PET-OMat-S (machine-learned potential) predicts that the (1 0 0) face of Zn₃SSeTe (Imm2, No. 44) (6.0 Å slab) has a surface energy of 0.30 J/m2.

DFT-LDA predicts that the (311) surface of VIr3 (Pm-3m) (4.6 Å film) (remark: doubtful: it includes the strain energy of another functional's geometry) has a surface energy of 3.84 J/m2.

HSE predicts that the (0 1 0) face of ordered Ga₀.₅Al₀.₅As₀.₅Sb₀.₅ (Pmm2, No. 25) (10.5 Å slab) has a surface energy of 0.63 J/m2.

HSE gives the (100) surface of MgBiS2Br (C2/m) (12.6 Å film) a surface energy of 0.33 J/m2.

GGA-PBEsol gives the (1 1 0) face of Mn₂ZnGa (Fm-3m, No. 225) (4.1 Å slab) (remark: doubtful: this method may have relaxed the cell to another structure than the given one) a surface energy of 1.70 J/m2.

DFT-LDA predicts that the (1 0 0) face of Sc₂MoSi₂ (P4/mbm, No. 127) (10.0 Å slab) (remark: doubtful: it includes the strain energy of another functional's geometry) has a surface energy of 2.51 J/m2.

GGA-PBEsol predicts that the (1 0 0) face of Ru₂Ni₃Al₅ (Cmmm, No. 65) (4.1 Å slab) has a surface energy of 2.25 J/m2.

r2SCAN+D3(BJ) predicts that the (0 1 0) face of ordered In₀.₂Ga₀.₈As (Cm, No. 8) (4.1 Å slab) (remark: doubtful: it includes the strain energy of another functional's geometry) has a surface energy of 0.65 J/m2.

GGA-PBEsol gives the (11-20) surface of RhCoPt2 (R-3m) (5.4 Å film) a surface energy of 2.49 J/m2.

GGA-PBEsol predicts that the (0001) face of TiZn₃ (P6₃/mmc, No. 194) (8.5 Å slab) has a surface energy of 1.63 J/m2.

r²SCAN gives the (10-10) face of MnFe (P-3m1, No. 164) (4.2 Å slab) (remark: doubtful: it includes the strain energy of another functional's geometry) a surface energy of 2.51 J/m2.

r2SCAN+SOC predicts that the (0001) face of Y₄Ir₂Pd (R-3m, No. 166) (15.6 Å slab) (remark: doubtful: it includes the strain energy of another functional's geometry) has a surface energy of 1.00 J/m2.

optB88-vdW predicts that the (10-10) face of W₆Ag (R-3, No. 148) (10.3 Å slab) (remark: doubtful: it includes the strain energy of another functional's geometry) has a surface energy of 2.75 J/m2.

r2SCAN+rVV10 predicts that the (100) surface of TiPtNiZn (I-4m2) (7.6 Å film) has a surface energy of 2.46 J/m2.

rev-vdW-DF2+SOC predicts that the (110) surface of Pd3NiCu2 (P4/mmm) (6.2 Å film) (remark: doubtful: it includes the strain energy of another functional's geometry) has a surface energy of 1.80 J/m2.

PET-OMat-S (machine-learned potential) gives the (0 1 0) face of Ba₅SnS₆ (C2/m, No. 12) (19.9 Å slab) a surface energy of 0.51 J/m2.

HISS predicts that the (100) surface of CaPdAuGa2 (P4/nmm) (4.2 Å film) (remark: doubtful: it includes the strain energy of another functional's geometry) has a surface energy of 0.94 J/m2.

HISS+SOC predicts that the (010) surface of TaNb3Mo (P-1) (10.3 Å film) (remark: doubtful: it includes the strain energy of another functional's geometry) has a surface energy of 2.67 J/m2.

HSEsol predicts that the (0 1 0) face of La₅NiTe₂ (Pbam, No. 55) (18.8 Å slab) (remark: doubtful: it includes the strain energy of another functional's geometry) has a surface energy of 0.76 J/m2.

LDA+SOC predicts that the (001) surface of VO (P4/nmm) (4.5 Å film) (remark: doubtful: it includes the strain energy of another functional's geometry) has a surface energy of 2.16 J/m2.

GGA-PBEsol gives the (010) surface of Cu6Zn5Al (Cmmm) (12.6 Å film) a surface energy of 1.41 J/m2.

r²SCAN gives the (1 1 0) face of HfPdAgIn (F-43m, No. 216) (9.3 Å slab) a surface energy of 1.42 J/m2.

HSE gives the (0 1 0) face of IrCoNiAl₃ (Amm2, No. 38) (8.2 Å slab) (remark: doubtful: it includes the strain energy of another functional's geometry) a surface energy of 1.96 J/m2.

PET-OMAD-S (machine-learned potential) gives the (10-10) face of ordered Ta₁.₅Nb₁.₅Pt (R32, No. 155) (10.5 Å slab) a surface energy of 2.65 J/m2.

vdW-DF3-opt1 gives the (1 1 0) face of Nb₅Mo₄Co (P4/mmm, No. 123) (4.5 Å slab) (remark: doubtful: it includes the strain energy of another functional's geometry) a surface energy of 2.69 J/m2.

r²SCAN predicts that the (1 0 0) face of SrCoSi (P4/nmm, No. 129) (7.7 Å slab) has a surface energy of 1.20 J/m2.

vdW-DF3-opt2 predicts that the (0 1 0) face of Ga₅Ge (Cmmm, No. 65) (11.9 Å slab) (remark: doubtful: it includes the strain energy of another functional's geometry) has a surface energy of 0.61 J/m2.

OFR2 gives the (1 1 0) face of MnP-type PdSi (7.3 Å slab) (remark: doubtful: it includes the strain energy of another functional's geometry) a surface energy of 1.47 J/m2.

GGA-PBEsol gives the (11-20) face of SrZnGa (P6₃/mmc, No. 194) (9.1 Å slab) a surface energy of 0.97 J/m2.

HSE gives the (1 0 0) face of Cs₂HgClBr₃ (Immm, No. 71) (13.6 Å slab) a surface energy of 0.12 J/m2.

WC gives the (1 1 0) face of Ga₂PBi (I-42d, No. 122) (6.2 Å slab) (remark: doubtful: it includes the strain energy of another functional's geometry) a surface energy of 0.61 J/m2.

GGA-PBEsol predicts that the (10-10) face of Zr₂Ni₄ZnAl (P-3m1, No. 164) (14.1 Å slab) has a surface energy of 2.52 J/m2.